Calculated properties

Within r2SCAN+rVV10, Tl₂Cr₂SnSe₆ (space group C2/m, #12) is found to have a band centre from the valence band top (filled shells, Sn 5s) of -8.02 eV, an electrons per atom (filled shells, Sn 5p) of 2.0, an electrons per atom (filled shells, Se 4p) of 4.6 and a band centre from the valence band top (filled shells, Se 4p) of -2.84 eV.
Within r²SCAN, LaScRhSi₂ (space group I-4m2, #119) is found to have a unscreened plasma energy of free electrons of 3.03 eV, a least unscreened plasma energy over polarisations of 2.64 eV, a lowest plasmon of 15.15 eV, a sunlight absorbed by an opaque piece of 50 %, a daylight through a 10 nm film of 20 % and a width of hyperbolic range of 0.00 eV.
Within HSE, TiPtSi (space group Pnma) is found to have a calculated band gap of 0.00 eV.
C₈H₂₀Cl₃NPd (space group Immm, #71) was studied in r2SCAN+rVV10, where its electrons per atom (filled shells, N 2p) equals 2.8, its band centre from the valence band top (filled shells, N 2p) equals -6.47 eV, its electrons per atom (filled shells, H 1s) equals 0.7, its band centre from the valence band top (filled shells, H 1s) equals -4.99 eV, its electrons per atom (filled shells, Pd 4d) equals 8.8 and its band centre from the valence band top (filled shells, Pd 4d) equals -1.53 eV.